Computed values

tetragonal BLi3N2 (P42/mnm, tetragonal), ion: Li, by: vacancy by the learned potential PET-MAD (on structures that it relaxed and DFT didn't) -> Em for Li vacancy migration (ML potential) 0.48 eV, 3D percolation barrier for lithium vacancy hopping, computed with a machine-learning force field (MLFF) 0.48 eV
hexagonal CsScTe2 (P63/mmc, hexagonal) by DFT-PBE -> V/N 36.5 Å3/atom
orthorhombic AlGdO3 (Imma, orthorhombic) by DFT-PBE -> enthalpy of formation -3.24 eV per atom; vs expt.: AlGdO3 (perovskite, Pnma): formation enthalpy = -1785 kJ/mol (298 K)
tetragonal Ag2Cs2F9 (P422, tetragonal) by DFT-r2SCAN -> net magnetization 0.00 μB/atom
CaNi3O6 (C2/m) by r2SCAN+rVV10 -> site magnetic moment (max.) 1.59 μ_B, net magnetization 0.00 T, lowest energy among non-FM spin configurations, referenced to FM -8 meV per magnetic atom
monoclinic AsB4Li7O12 (P2, monoclinic) by DFT-r2SCAN -> V/N 8.2 Å3/atom
tetragonal B4Ir5Y2 (P4/mmm, tetragonal) by DFT-r2SCAN -> net magnetization 0.00 μB/atom
monoclinic Li3NaO8S2 (C2, monoclinic) by DFT-HSE06 -> theoretical minimum direct energy gap 7.78 eV, mass density 2.51 g/cm³
cubic Mn3Te4 (Fd-3m, cubic) by DFT-r2SCAN -> net magnetization 1.86 μB/atom
monoclinic Bi2F7Rb (C2/m, monoclinic) by DFT-HSE06 -> theoretical minimum direct energy gap 6.56 eV
cubic Mn7O8 (Fm-3m, cubic) by PBE+U -> enthalpy of formation -1.97 eV per atom
rhombohedral FLi7N2 (R3m, rhombohedral) by DFT-HSE06 -> enthalpy of formation -0.81 eV per atom
Rb2PdTe2 (Immm) by DFT-PBE -> V/N 36.6 Å3/atom
orthorhombic CuRbSe3Zr (Cmcm, orthorhombic) by DFT-r2SCAN -> V/N 25.6 Å3/atom
tetragonal BGaO8P2 (I-4, tetragonal) by DFT-r2SCAN -> enthalpy of formation -2.38 eV per atom
Mn2F7 (P21) by r2SCAN+U (remark: the magnetic order is undecided) -> site magnetic moment (max.) 3.27 μ_B, net magnetization 0.77 T, lowest energy among non-FM spin configurations, referenced to FM 0.0 meV per magnetic atom
monoclinic F4Gd3N2Na (C2/m, monoclinic) by DFT-PBE -> site magnetic moment (max.) 6.80 μ_B, net magnetization 0.00 T, lowest energy among non-FM spin configurations, referenced to FM -4.8 meV per magnetic atom
tetragonal CaGe2Mn2 (I4/mmm, tetragonal) by DFT-r2SCAN -> mass density 5.19 g/cm³, formation energy ΔEcp relative to the most competing phases -75 meV atom⁻¹, cohesive energy per atom 3.78 eV per atom, density of states at the Fermi energy 0.25 per eV per atom
tetragonal EuNOY (P4/mmm, tetragonal) by DFT-r2SCAN (remark: the magnetic order is undecided) -> net magnetization 0.00 μB/atom
orthorhombic O7Si2Y2 (Pnma, orthorhombic) by DFT-r2SCAN -> formation energy ΔEcp relative to the most competing phases 5 meV atom⁻¹
rhombohedral ordered Na0.2Li0.8F (R-3m, rhombohedral) by DFT-HSE06 -> theoretical minimum direct energy gap 9.99 eV, mass density 2.72 g/cm³, formation energy ΔEcp relative to the most competing phases 29 meV atom⁻¹
monoclinic AlEu2InS5 (Cm, monoclinic) by r2SCAN+rVV10 (remark: the magnetic order is undecided) -> net magnetization 1.55 μB/atom
rhombohedral AsI3K6 (R-3, rhombohedral) by DFT-PBE -> theoretical minimum direct energy gap 0.55 eV
cubic Cl6Cs2NaPb (Fm-3m, cubic) by r2SCAN+rVV10 -> mass density 3.82 g/cm³, cohesive energy per atom 3.22 eV per atom, density of states at the Fermi energy 0.174 per eV per atom